DFT results

According to DFT (r2SCAN), GaInSe₃ (#12) has a mean electron mass of 0.15 m_e.
At the hybrid DFT (HSE06) level, the (110) face of Au₅YLa₄ (#123) (slab thickness = 10.4 Å) shows a computed band gap of 0.00 eV.
At the HSEsol level, the (100) face of WYN₃ (#40) (slab thickness = 7.5 Å) (remark: doubtful: it includes the strain energy of another functional's geometry) shows a surface energy of 1.48 J/m2.
According to hybrid DFT (HSE06), the neutral V_{Y} defect in Zn₄ZrY (#216) (cell size N_atoms = 24) has a density of states within about 0.4 eV of the Fermi level of 0.652 states/eV per atom.
At the hybrid DFT (HSE06) level, a neutral Cs vacancy in Cs2MgH4 (I4/mmm) (63-atom cell) shows a computed widest gap near the Fermi level of 4.011 eV and a computed gap between filled and empty levels of 0.000 eV.
According to hybrid DFT (HSE06), Mg4CdGeS4Te2 (Cm) has a computed band gap of 0.87 eV.
According to PBEsol+DMFT, Mo₁₁CrTa₈C₈N₁₂ (#156) has a largest lasting moment of a d shell in the paramagnet of 0.317 μB and a largest instantaneous moment of a d shell of 1.976 μB.
According to PBEsol+DMFT, the neutral Arᵢ defect in H₆Cu₃NiO₆Cl₂ (#166) (cell size N_atoms = 36) has a largest lasting moment of a d shell in the paramagnet of 1.878 μB and a largest instantaneous moment of a d shell of 1.911 μB.
According to hybrid DFT (HSE06), H substituting for O (6-fold site) in SrCu2O3 (Pmmn) (1 in 24) has a density of states within about 0.4 eV of the Fermi level of 0.251 states/eV per atom.
According to optB88-vdW, the Mg_{Na} defect in Cu₃Na₂KP₂ (#166) (on 1 of 8 sublattice sites) (remark: doubtful: it includes the strain energy of another functional's geometry) has a substitution energy of 0.86 eV.
At the r²SCANh level, ilmenite-type MnNaCl₃ shows a computed band gap of 4.76 eV.
According to DFT-PBEsol, the Rh_{V} defect in CsCl-type RuV (on 1 of 16 sublattice sites) has a substitution energy of -0.04 eV.
According to optB86b-vdW, the neutral Bi_{Se} defect (site 2 of 2) in HBiSe₂O₆ (#36) (cell size N_atoms = 60) has a computed widest gap near the Fermi level of 2.925 eV and a computed gap between filled and empty levels of 0.179 eV.
According to DD-RSH-CAM, the neutral V_{Ga} defect (site 3 of 3) in AlGa₂N₃ (#115) (cell size N_atoms = 48) has a computed gap between filled and empty levels of 0.857 eV, a net spin moment of the cell of 3 μB and a largest spin moment on one atom of 0.602 μB.
According to DFT-PBEsol, the (001) surface of VMo (P4/nmm) (12.2 Å film) has a work function of 4.14 eV.
According to HISS, CoRh₂Ir₈ (#12) has a net moment of 0.29 μB/atom.